We ran r2SCAN on the CaNiGa<sub>2</sub> (001) surface (space group Cmcm) (6.9 Å thick film) and found that its WF is 4.0 eV.